Compound, System, Functional, Remark, "Average Bader charge on the cations of cation plane 1, counting from the surface of higher vacuum energy [e]", "Average Bader charge on the cations of cation plane 2, counting from the surface of higher vacuum energy [e]", "Average Bader charge on the cations of cation plane 3, counting from the surface of higher vacuum energy [e]", "Average Bader charge on the cations of cation plane 4, counting from the surface of higher vacuum energy [e]", "Average Bader charge on the cations of cation plane 5, counting from the surface of higher vacuum energy [e]"
a free-standing (211) film of 5 cation layers cut from antipolar orthorhombic (Pbca) Hf0.5Zr0.5O2, "indexed on a 10.0 × 5.2 × 5.1 Å cell, Hf and Zr in alternate planes, at -1.5% biaxial strain, bare", r2SCAN+rVV10, not checked against measurements, 2.64, 2.67, 2.67, 2.67, 2.64